Formula  Symmetry  Theory  Result  experimental value
orthorhombic MnAlF₅  Cmcm  r2SCAN+U  density 3.47 g/cm³; energy above competing phases 12 meV/atom  MnAlF5 (Ama2): density = 3.52 g/cm³ (pycnometry)
BaMgF4  Cmcm  DFT-r2SCAN  density 4.65 g/cm³; energy above competing phases 12 meV/atom; cohesive energy 5.21 eV/atom  BaMgF4 (Cmc21): density = 4.5 g/cm³
SnIr2O6  P-31m  r2SCAN+rVV10  density 9.97 g/cm³; energy above competing phases 194 meV/atom; cohesive energy 5.09 eV/atom  -
triclinic Lu₁₁Y₁₂TaO₂₆(O₂)₁₁  P1  DFT-r2SCAN  density 7.29 g/cm³; energy above competing phases 54 meV/atom; cohesive energy 6.56 eV/atom  -
Sb3AsS6  Pmc21  r2SCAN+D4  density 4.34 g/cm³; energy above competing phases 21 meV/atom  -
orthorhombic CaY₄O₆  Cmcm  DFT-r2SCAN  density 5.29 g/cm³; energy above competing phases 156 meV/atom; cohesive energy 6.60 eV/atom; states at Fermi level 0.18 per eV per atom  -
antiperovskite Sc₃AlC  Pm3̄m  r2SCAN+rVV10  density 3.18 g/cm³; energy above competing phases -144 meV/atom; cohesive energy 5.52 eV/atom; states at Fermi level 0.09 per eV per atom  -
monoclinic ZnBe₂Te₃  Cc  r2SCAN+rVV10  density 5.32 g/cm³; energy above competing phases 8 meV/atom; cohesive energy 3.29 eV/atom  -
orthorhombic K₃Ag₄Te₄  Pbam  r2SCAN+rVV10  density 5.20 g/cm³; energy above competing phases 10 meV/atom; cohesive energy 2.93 eV/atom; states at Fermi level 0.19 per eV per atom  -
monoclinic CuGa₁₅Si₁₆O₄₈  Cm  DFT-r2SCAN  density 4.23 g/cm³; cohesive energy 5.63 eV/atom  -
orthorhombic Sr₂Cd₃  Cmcm  DFT-r2SCAN  density 5.29 g/cm³; energy above competing phases 25 meV/atom; cohesive energy 1.70 eV/atom; states at Fermi level 0.75 per eV per atom  -
Ti4CO5  C2/m  DFT-r2SCAN  density 4.34 g/cm³; energy above competing phases 51 meV/atom; cohesive energy 6.80 eV/atom; states at Fermi level 0.38 per eV per atom  -